We ran DFT-r2SCAN on an O atom (bonded to 1 In, 1 Ga and 1 Zn at 1.81 to 2.05 Å) in non-crystalline In–Ga–Zn oxide with [In]:[Ga]:[Zn] = 3:2:1 (sample 1, generated by quenching, no defect introduced) (remark: such values missed their lab check; a learned potential made the glass) and found that its ¹⁷O NMR quadrupolar coupling parameter C_Q is 3.60 MHz and its asymmetry η_Q of the quadrupole coupling tensor is 0.79.
When CH₃C(CH₂)N(a) → CH₂C(CH₂)N(a) + H(a) on NiSi(111)-Ni/Si is calculated with RPBE//rev-vdW-DF2, the intrinsic activation energy of the surface step, from the adsorbed reactant is 1.15 eV.
When the gas-phase reaction Ru(Me-amd)2(CO)2 → Ru(Me-amd)2(CO) + CO (Me-amd: N,N'-dimethylacetamidinato) is calculated with a collision-limit estimate on ωB97M-V//PBE0-D3(BJ) (remark: not checked against measurements), the common logarithm of an upper bound on the high-pressure-limit rate constant in s⁻¹ at 200 °C is 0.6, the common logarithm of an upper bound on the high-pressure-limit rate constant in s⁻¹ at 300 °C is 3.8 and the common logarithm of an upper bound on the high-pressure-limit rate constant in s⁻¹ at 400 °C is 5.9.
We ran r2SCAN+rVV10 on the reaction Nb-O + H2O → Nb-OH + H-O of one molecule with one Nb-O bond in amorphous Nb2O5 (at one 2.05 Å bond picked as typical, with the attacked Nb bonded to 7 O, and the leaving O to 2 Nb at an angle of 110° to the bond, in the product) (remark: a learned potential made the glass; other bonds change too; the attacked bond doesn't fully break) and found that its attacked-Nb Bader charge is 2.89 e, its partial charge (Bader) on the leaving O is -1.24 e, its QTAIM charge of the molecule's O atom is -1.24 e and its atoms-in-molecules (AIM) net charge of the transferred hydrogen is 0.66 e.
We ran PBE0-D3(BJ)//ωB97X-D3(BJ) on the product complex of the gas-phase abstraction RuF5 + H → RuF4 + HF (quintet) (remark: not checked against measurements) and found that its enthalpy change from the free reactants at 298 K is -340.3 kJ mol⁻¹.
When the aqueous-phase reaction between HF and SiH₂(SiH₃)₂ forming SiH₂F(SiH₃) and SiH₄ (non-ionized species at 1 mol·L⁻¹ in pure water, solvent not modeled explicitly) is calculated with LC-ωPBE-D3(BJ)/SMD//B3LYP-D4 (remark: checked against only a few measurements; the continuum hydrates HF too weakly), the ΔG at 25 °C is -89.7 kJ mol⁻¹.
We ran scalar-relativistic PBE0 on the Co–Pt pair (neutral atoms, isolated) (lowest-energy state found, zero impact parameter, as a function of c.m. collision energy) (remark: not checked against measurements; lacks spin-orbit coupling, which matters here) and found that its closest-approach distance at 1 eV is 1.750 Å, its closest-approach distance at 3 eV is 1.673 Å, its closest-approach distance at 10 eV is 1.519 Å, its closest-approach distance at 30 eV is 1.321 Å and its closest-approach distance at 100 eV is 1.079 Å.
When the Cu(111)/double-layer graphene coincidence interface containing Ag (1 solute per 0.66 nm², 12:13 surface-cell coincidence, twist 16.1°, graphene strain -1.5% and -1.5%) is calculated with r2SCAN+rVV10 (remark: the same calculation in r2SCAN missed its lab check; an idealized interface, with no sites tried inside the graphene), the change in work of separation per solute atom (Rice-Wang model, solute left on the graphene surface, negative for embrittlement) is 2.86 eV and the change in the work of separation per area (solute on the graphene fracture surface) is 0.70 J/m².
When the gas-phase reaction LiCp + H2O → Li(OH) + CpH is calculated with ωB97M(2)//PBE0-D3(BJ) (remark: not checked against measurements), the ΔrH(298 K) is 84.5 kJ mol⁻¹.
We ran rev-vdW-DF2 on the SiHF adsorbate on Ir(111) (remark: this method missed its lab check) and found that its formation energy referenced to gas-phase HF, SiH₄ and H₂ is -2.96 eV.
We ran transition-state theory on rev-vdW-DF2//r2SCAN+rVV10 on MoCl5 adsorbed on a full inhibitor layer of pinacolborane (bound by HBpin + H* → BC6H12O2* + H2; 2.8 per nm²), less one molecule per cell, on amorphous SiO₂ with 4.1 OH per 100 Å² of surface (1.45 nm² surface unit cell) (remark: not checked against measurements; one patch of a glass that a learned potential made; the slab has a lower form; with estimated vibrations) and found that its activation energy for molecular desorption from the Arrhenius equation at 400 °C is 0.52 eV, its log10 of the rate coefficient for molecular desorption in s⁻¹ at 250 °C is 11.5 and its log10 of the rate coefficient for molecular desorption in s⁻¹ at 400 °C is 12.7.
When the vapor-phase exchange reaction of Si(CH₃)₃(N(CH₃)₂) with AlH₃ producing SiH(CH₃)₂(N(CH₃)₂) and AlH₂(CH₃) is calculated with transition-state theory with Eckart tunneling on r2SCAN-D4//ωB97X-D3(BJ) (remark: not checked against measurements), the common logarithm of the high-pressure limiting rate coefficient in cm³ molecule⁻¹ s⁻¹ at 100 °C is -24.2, the common logarithm of the high-pressure limiting rate coefficient in cm³ molecule⁻¹ s⁻¹ at 200 °C is -22.4, the common logarithm of the high-pressure limiting rate coefficient in cm³ molecule⁻¹ s⁻¹ at 300 °C is -21.1 and the common logarithm of the high-pressure limiting rate coefficient in cm³ molecule⁻¹ s⁻¹ at 400 °C is -20.2.
We ran ωB97M-V/SMD//B3LYP-D4 on the first transition state in the aqueous cleavage of the Ge-H bond of Ge(SiH3)2F-H (a cluster model of SiGe) by HF (3 further explicit waters, etchant at 1 mol/L, associative path; at this point: Ge-F forms and H transfer) and found that its Wiberg bond order between the central Ge and the leaving H is 0.94, its q_IAO(central Ge) is 0.55 e, its IAO partial charge of the leaving hydrogen atom is -0.09 e and its Wiberg bond index of the forming Ge–F bond is 0.18.
When adsorbed SiH₂I on Si-terminated CoSi₂(111) carrying 6.3 pre-adsorbed I per nm² (1.12 nm² surface supercell) is calculated with rev-vdW-DF2, the adsorbate net charge from Bader charge analysis is -0.07 e, the work function shift upon adsorption is 0.12 eV and the highest unscaled harmonic adsorbate frequency ω_max is 2162 1/cm.
We ran rev-vdW-DF2//r2SCAN+rVV10 on the removal of one surface atom as HfBr4(g) on pristine monoclinic HfO₂(-111) slab after adding 10.7 HBr per nm² as adsorbate (surface unit cell of 1.31 nm²) (remark: not checked against measurements; a rebuilt layer, which a real surface needn't reach; an upper bound) and found that its ΔE_rem (minimum over sites found, any ligands supplied by the surface) is 2.20 eV.
When H_O in a-InGaO (In:Ga = 2:1) (mean across 9 sites, each next to 2 In and 1 Ga, Fermi level at the bottom of the conduction band, with respect to ½O₂ and ½H₂) is calculated with DFT-HSE06 (remark: a learned potential made the glass; not checked against measurements), the energy required to form the defect in charge state +1 is 2.87 eV.
When an O atom (bonded to 2 Ga and 1 Zn; 3.42 Å from the defect) at interstitial H (charge -1; as H on metal; nearest metals Ga at 1.7 Å, Ga at 1.8 Å, Ga at 3.2 Å, Ga at 3.3 Å and Ga at 3.6 Å) in amorphous Ga-Zn oxide (Ga:Zn = 2:1) is calculated with HSE06 on r2SCAN geometries (remark: such values missed their lab check; a learned potential made the glass; usually not the lowest form at this charge; includes a lasting rearrangement of the glass), the ¹⁷O NMR quadrupolar coupling parameter C_Q is 4.27 MHz.
We ran HSE06 on r2SCAN+rVV10 geometries on w-GaN with a 180° domain wall on (11-20) (armchair inversion domain boundary, +4% biaxial strain perpendicular to the c axis) (remark: not checked against measurements) and found that its areal energy density of the domain wall is 282.1 mJ/m² and its DW migration barrier (whole wall, one step) is 243.0 mJ/m².
When a titanium–oxygen defect pair (Ti_Zr–Oᵢ) in monoclinic zirconium oxide (q = 0, point group C1) is calculated with HSE06 at r2SCAN's lattice (remark: the structure may be metastable in r2SCAN), the O–O bond length at the defect is 1.441 Å.
When gaseous PtBr3⁺ (singlet, cation of: platinum tribromide) is calculated with r2SCAN-D4//ωB97X-D3(BJ), the triplet energy relative to the singlet (without ZPE) is 0.30 eV.
When the reaction SiH2Cl2(g) → SiH2Cl* + Cl* (dissociative adsorption) at the two atoms of one dimer (bare Si and bare Si) on H-terminated Si(001)-(2×1) apart from the reaction site, with one subsurface Ge atom directly below the reaction site (surface cell area 2.36 nm²) is calculated with transition-state theory on r2SCAN+rVV10 (remark: this method missed its lab check on barriers), the log10 of the rate constant in s⁻¹ from the adsorbed state at 800 °C is 11.5 and the log10 of the rate constant in s⁻¹ from the adsorbed state at 1000 °C is 11.6.
We ran r2SCAN+rVV10 on EtOH adsorbed on TiN(111), with a full layer of NH in the places of the next N (adsorbed without dissociation, 1.08/nm²) (remark: not checked against measurements; an idealized termination) and found that its adsorption energy, defined as E(adsorbate/surface) − E(surface) − E(free adsorbate) is -0.49 eV.
When the Cu–I pair (neutral atoms, isolated) (lowest-energy state found, zero impact parameter, as a function of c.m. collision energy) is calculated with scalar-relativistic LDA (remark: not checked against measurements), the closest-approach distance at 1000 eV is 0.635 Å and the closest-approach distance at 3000 eV is 0.456 Å.
We ran rev-vdW-DF2 on RuO₂(ads) → RuO(ads) + O(ads) on the Ru(0001) surface (remark: this method puts whole depositions too far uphill) and found that its energy change of the surface reaction, each species adsorbed on its own is -0.41 eV.